First-principles data

| compound | space group | case | method | result |
|---|---|---|---|---|
| In1 K1 Sb4 | C2, monoclinic | temperature: 600, bands: hse06, carriers: electrons, doping: 19 | strained cells' stresses (r2SCAN+rVV10) | longitudinal modulus, as AMSET was given it 32 GPa |
| Ba1 Bi1 Cd1 Mg1 Sb1 | P2/m, monoclinic | (001)-oriented surface | DFT (r2SCAN) | surface energy 0.5 J/m² |
| As1 Ge2 Si1 | R-3m, rhombohedral | - | r2SCAN+D4 | formation energy 0.0 eV per atom |
| Cs1 K2 P1 | Fm-3m, cubic | - | HSE06 with spin-orbit coupling where it matters, at 300 K | density-of-states mass of the holes in HSE06 7.34 mₑ |